Simulation summary

cubic GaSb(110)/tetragonal AgInSe2(110) stack / r2SCAN+rVV10 with dielectric-dependent hybrid r2SCAN band edges (remark: not checked against measurements) / valence band offset Ev(GaSb) − Ev(AgInSe2) 1.15 eV / conduction band offset Ec(GaSb) − Ec(AgInSe2) 0.68 eV
crystalline W3Ti–a-Al2O3 interface, with 4.5 interfacial O atoms per nm² / r2SCAN meta-GGA (remark: a learned potential made the glass) / work function of the separated electrode 5.008 eV / unrelaxed interfacial separation energy per unit area 2.084 J/m2
WTe2 on WSTe / r2SCAN+rVV10 with HSE06 band edges (remark: this method failed a lab check: barrier for holes) / valence band offset Ev(WSTe) − Ev(WTe2) 0.075 eV
Cu3Co on amorphous HfO2 / r2SCAN with HSE06 band edges (remark: a learned potential made the glass; doubtful) / hole Schottky barrier 3.871 eV
Nb3Ru on amorphous ZrO2 / r2SCAN meta-GGA (remark: a learned potential made the glass) / work function of the separated electrode 3.945 eV / unrelaxed interfacial separation energy per unit area 3.263 J/m2
nickel substitution for tungsten at the WSi2(110)/Si(111) interface, 1.95×10¹⁴/cm² / HSE06 hybrid DFT (remark: another sort of site lies lower; a lone dopant may differ; an idealized interface; the same calculation in r2SCAN failed its lab check) / change in n-type Schottky barrier height (doped − undoped) 0.00 eV
P4/mmm NbRu(101) on Aea2 Si2CN4(100) / r2SCAN+rVV10 (remark: this method failed a lab check: work of separation) / work per unit area to separate the interface into two free surfaces 2.41 J/m2
cubic CdSe(100)/tetragonal ThOS(001) junction / r2SCAN+rVV10 / work per unit area to separate the interface into two free surfaces 0.33 J/m2 / shortest distance across the interface 2.77 Å / interfacial dipole energy 0.25 eV
monoclinic Al2O3(100)/cubic GaSb(110) junction / r2SCAN+rVV10 / work per unit area to separate the interface into two free surfaces 0.23 J/m2 / shortest distance across the interface 3.26 Å / interfacial dipole energy -0.01 eV
Al3Sc(111)/B-terminated HfB2(0001) (aluminium diboride structure) stack / r2SCAN+rVV10 / reversible work per unit area to separate the interface into two free surfaces 3.73 J/m2 / metal–substrate work of adhesion Wa (not exceeding 2σ_metal) 3.00 J/m2 / wetting angle θ 0 deg / interface spacing 1.93 Å
tetragonal AgInSe2(103)/chalcopyrite CuInTe2(103) stack / HSE06 hybrid DFT (remark: not checked against measurements) / valence band offset Ev(AgInSe2) − Ev(CuInTe2) -0.73 eV / conduction band offset Ec(AgInSe2) − Ec(CuInTe2) -0.68 eV
Ga2AsSb(110) covered by Pt / r2SCAN with HSE06 band edges (remark: this method failed a lab check: a barrier's change between two contacts on one III–V crystal; this method failed a lab check: a barrier's change between two nitrides or other such compounds on Si or Ge) / electron Schottky barrier 0.16 eV / hole Schottky barrier 0.25 eV
3C-SiC(001) covered by ScRh / r2SCAN meta-GGA / interfacial energy γ 1.23 J/m2
Fddd TiSi2(010) on P63/mmc GaSe(0001) / r2SCAN+rVV10 with HSE06 band edges (remark: this method failed a lab check: a barrier's change between two metals on one substrate) / electron Schottky barrier 0.45 eV / hole Schottky barrier 1.35 eV
R-3m Sb(0001) on P63mc GaN(11-20) / r2SCAN+rVV10 (remark: this method failed a lab check: work of separation) / work per unit area to separate the interface into two free surfaces 0.60 J/m2
VIr3 on AlN(10-10) / r2SCAN meta-GGA / interfacial energy γ 3.02 J/m2
Sc in place of Ni at the interface of NiGe(010) on Ge(001), 0.78×10¹⁴ per cm² / r2SCAN meta-GGA (remark: another sort of site lies lower; the Fermi level reaches a band edge; an idealized interface; this method failed its lab check) / change in n-type Schottky barrier height (doped − undoped) -0.06 eV
AlGaN2(0001) covered by Re / r2SCAN meta-GGA / interfacial energy γ 2.12 J/m2
tetragonal InGaP2(112) [zincblende (110)]/tetragonal InGaSb2(100) [zincblende (110)] stack / r2SCAN+rVV10 with HSE06 band edges / valence band offset Ev(InGaP2) − Ev(InGaSb2) -0.67 eV / conduction band offset Ec(InGaP2) − Ec(InGaSb2) 1.00 eV
tetragonal Hf2Si(001)/orthorhombic PbBr2(100) / r2SCAN+rVV10 with HSE06 band edges (remark: this method failed a lab check: a barrier's change between two metals on one substrate) / hole Schottky barrier 2.31 eV
Bi(0001)/Y-terminated YB2(11−21) (aluminium diboride structure) stack / r2SCAN+rVV10 (remark: this method failed its lab check) / reversible work per unit area to separate the interface into two free surfaces 1.36 J/m2 / wetting angle θ 0 deg
RuAl(110)/LiAlO2(100) (γ-LiAlO2 structure) stack / r2SCAN+rVV10 with HSE06 band edges / electron Schottky barrier 2.71 eV
Pm-3m ZrRh3(100) on I41/amd YSi2(001) / r2SCAN+rVV10 / work per unit area to separate the interface into two free surfaces 6.13 J/m2 / shortest distance across the interface 2.30 Å / contact potential difference V_CPD 0.33 eV
tetragonal LaOCl(001)/monoclinic Gd3BiO3(100) junction / r2SCAN+rVV10 / work per unit area to separate the interface into two free surfaces 0.48 J/m2 / shortest distance across the interface 2.86 Å / interfacial dipole energy 0.23 eV